Calculated properties

With PET-MAD-S 1.6 (machine-learned potential), we obtain for SrGe3Si (I4mm) a shear modulus (VRH average) of 9.96 GPa, a VRH Young's modulus of 28.25 GPa, a C11 of 78.04 GPa, a C12 of 58.89 GPa, a C13 of 38.15 GPa and a C33 of 93.54 GPa.